First-principles data

[r2SCAN+D3(BJ)] Hf2ZrTiAsS7 in P1, two widely spaced dopants: E(pair) − E(isolated defects) = -0.497 eV
[PET-OMat-S (machine-learned potential)] ordered PdAl0.875Ga0.125 in I4/mmm, near configuration: E(pair) − E(isolated defects) = -0.009 eV
[rev-vdW-DF2] W3AgRh8 in P1, near configuration (remark: doubtful: it includes the strain energy of another functional's geometry): E(pair) − E(isolated defects) = -0.132 eV
[BEEF-vdW] Pd2Au16In9 in Cm, far pair (remark: doubtful: it includes the strain energy of another functional's geometry): E(pair) − E(isolated defects) = -0.055 eV
[MS0] Sc2Cu2Hf2AsS7 in P21/m, middle dopant pair (remark: doubtful: it includes the strain energy of another functional's geometry): E(pair) − E(isolated defects) = -0.219 eV
[r2SCAN] Ir4ZnSn7 in Amm2, middle dopant pair (remark: doubtful): E(pair) − E(isolated defects) = 0.062 eV
[r2SCAN+SOC] Sr2Ga6Al7Si in P1, two widely spaced dopants (remark: doubtful: it includes the strain energy of another functional's geometry): E(pair) − E(isolated defects) = -0.021 eV
[PET-OMAD-S (machine-learned potential)] Zr5TaCoGa2 in Cm, near configuration: E(pair) − E(isolated defects) = 0.339 eV
[HSEsol] Ba3AlSb2SO8 in P-1, near configuration (remark: doubtful: it includes the strain energy of another functional's geometry): E(pair) − E(isolated defects) = -0.648 eV
[WC] Al4GaB7P12 in P3m1, middle pair (remark: doubtful: it includes the strain energy of another functional's geometry): E(pair) − E(isolated defects) = -0.581 eV
[HSE06] ordered Hf1.75Ti0.25Ir in Imma, middle dopant pair (remark: doubtful: it includes the strain energy of another functional's geometry): E(pair) − E(isolated defects) = -0.043 eV
[LC-ωPBE] Sn5PbSiO8 in Imm2, two widely spaced dopants (remark: doubtful: it includes the strain energy of another functional's geometry): E(pair) − E(isolated defects) = -0.090 eV
[PBEsol] FeW7B4 in Imma, middle dopant pair (remark: doubtful: the cell, or its vacuum, may be too small for this result): E(pair) − E(isolated defects) = 0.123 eV
[r2SCAN-L] Yb9Si13Ge2 in R3, far pair (remark: doubtful: it includes the strain energy of another functional's geometry): E(pair) − E(isolated defects) = 0.018 eV
[HSEsol] GdTi7C8 in Fmmm, close pair (remark: doubtful: it includes the strain energy of another functional's geometry): E(pair) − E(isolated defects) = -0.563 eV
[SevenNet-l3i5 (machine-learned potential)] Sc8S4AsSe7 in C2, far pair (remark: doubtful: the cell, or its vacuum, may be too small for this result): E(pair) − E(isolated defects) = 0.006 eV
[B1WC] RuSi7Ge8 in P-4m2, far pair (remark: doubtful: it includes the strain energy of another functional's geometry): E(pair) − E(isolated defects) = 0.116 eV
[HSE06] NaZn7O8 in P-4m2, two widely spaced dopants (remark: doubtful: it includes the strain energy of another functional's geometry): E(pair) − E(isolated defects) = 0.086 eV
[LDA] Ta2Mo2SSe6I in Cm, two widely spaced dopants (remark: doubtful: it includes the strain energy of another functional's geometry): E(pair) − E(isolated defects) = 0.163 eV
[PBEsol] Be25As2Te27 in Imm2, close pair (remark: doubtful): E(pair) − E(isolated defects) = -1.564 eV
[LDA] VAu7Cu8 in Fmmm, near configuration (remark: doubtful: it includes the strain energy of another functional's geometry): E(pair) − E(isolated defects) = -0.177 eV
[PET-OMat-S (machine-learned potential)] Ru10CuRh5Pt4 in Cm, middle dopant pair: E(pair) − E(isolated defects) = 0.013 eV
[r2SCAN] Cs3Ca3SeI8 in P1, middle pair (remark: doubtful: the reference from which the result counts may be unsound): E(pair) − E(isolated defects) = -1.027 eV
[PBEsol] Rb2K4Tl2SeCl7 in P1, two widely spaced dopants: E(pair) − E(isolated defects) = -1.681 eV